Simulation summary

m-hafnium(IV) oxide, Hᵢ-Nb_Hf, charge +1, spin 1/2, about C1 symmetry, nucleus: O with 1 Nb at 2.15 Å and 3 Hf at 2.16 to 2.24 Å, 2.15 Å from the atom with the most spin by DFT-HSE06 → ¹⁷O hyperfine coupling (Axx + Ayy + Azz)/3 -0.75 MHz, A_dip(¹⁷O) (A∥ = A_iso + 2A_dip) -3.03 MHz, electric quadrupole interaction constant eQV_zz/h of O-17 0.95 MHz, electric field gradient asymmetry parameter 0.43, spin-up minus spin-down electron count in the atom's Voronoi cell 0.021 electrons, p-orbital spin population in the atom's PAW sphere 0.004 electrons
alpha-aluminum(III) oxide [R3̄c], point defect Moᵢ, charge +2, spin 1, about S6 symmetry, nucleus: O with 4 Al at 1.89 to 2.13 Å and 1 Mo at 2.07 Å, 2.07 Å from the atom with the most spin, mean of 6 alike by DFT-HSE06 → ¹⁷O hyperfine coupling (Axx + Ayy + Azz)/3 0.20 MHz, A_dip(¹⁷O) (A∥ = A_iso + 2A_dip) -2.37 MHz, electric quadrupole interaction constant eQV_zz/h of O-17 1.44 MHz, electric field gradient asymmetry parameter 0.57, spin-up minus spin-down electron count in the atom's Voronoi cell 0.066 electrons, p-orbital spin population in the atom's PAW sphere 0.024 electrons